Formula	Space group	System	Functional	Remark	Result
Sc2BiSe	C2/m	-	r2SCAN	-	lattice constant a 6.969 Å; lattice constant b 4.025 Å; lattice constant c 7.106 Å; density 6.662 g/cm³; mean distance to the nearest neighbour 2.821 Å; mean distance from Bi to its 6 nearest neighbours 2.966 Å
(101) Ag1 Al1 Se2 surface	P4₂/m	17.2 Å thick film	vdW-DF3-opt2	-	electron affinity 3.72 eV
SbBO3	P-1	sheet, 1 layer	r2SCAN+D3(BJ)	-	computed smallest direct gap 4.305 eV
S4 Te2 V1 Zr2	Cm	neutral vanadium on the Zr site (4-fold site), supercell size: 27 atoms	PBEsol+DMFT	-	largest lasting moment of a d shell in the paramagnet 1.508 μB; largest instantaneous moment of a d shell 2.173 μB
Ca4 Ga3 Mg1	P4/mmm	-	LDA	-	density of states within about 0.4 eV of the Fermi level 0.501 states/eV per atom
Hg1 S4 Zn3	P4̄3m	Cl_S, substitution level 1/16	HSE06	-	computed widest gap near the Fermi level 2.231 eV; computed gap between filled and empty levels 0.000 eV
Ir4 Ti4 Zr5	I4/m	-	r2SCAN	-	computed band gap 0.00 eV
V3Mo	-	(100) film, about 9 Å thick ({100} on the underlying cubic axes), with Cr for the outermost V	PBEsol	-	density of states within about 0.2 eV of the Fermi level 0.982 states/eV per atom; spin polarisation near the Fermi level 23.14 %; largest spin moment on one atom 2.219 μB
(110) Co1 Cr1 P2 surface	Pmc2₁	8.2 Å thick film	r2SCAN+rVV10	-	density of states within about 0.2 eV of the Fermi level 0.465 states/eV per atom; spin polarisation near the Fermi level -28.77 %; largest spin moment on one atom 2.502 μB
Ge4 Nb1 Si28 Ta4 W11	I4mm	-	mBEEF	-	density of states within about 0.4 eV of the Fermi level 0.227 states/eV per atom
Bi1 Ti6 Zn1	Pm3̄	Sb_Bi, substitution level 1/4	HSE06	-	substitution energy -1.18 eV
Mg7In	C2/m	neutral In vacancy, 32-atom cell, In-rich	HSE06	doubtful: it includes the strain energy of another functional's geometry	defect formation energy 1.37 eV
half-Heusler TiPtGe	F-43m	Lu substituting for Pt, 1 in 8	TM	-	computed gap between filled and empty levels 0.059 eV
(110) Cr2 Mn3 V1 surface	P4/mmm	9.9 Å thick film	BEEF-vdW	doubtful: it includes the strain energy of another functional's geometry	surface energy 2.99 J/m²
CaScTaIr2	-	(100) film, about 9 Å thick	HSE06	-	density of states within about 0.2 eV of the Fermi level 0.668 states/eV per atom
Ag3 Co3 Ni2	Cmmm	-	HSE06	doubtful: it includes the strain energy of another functional's geometry	energy of mixing from Ni5Ag3 and Co5Ag3 in the Cmmm structure 39.85 meV/atom